Formula & Symmetry & Case & Method & Net spin on all the C atoms [electrons] & Net spin on all the P atoms [electrons] & Net spin on all the Si atoms [electrons] \\
\hline
4H-SiC & P63mc & P on Si's site next to a vacancy of Si, 4H polytype, charge 0, spin 3/2, on the hexagonal site of Si and the quasi-cubic site of Si, about Cs symmetry & DD-PBE0 on HSE06 geometries & 2.83 & 0.01 & 0.16 \\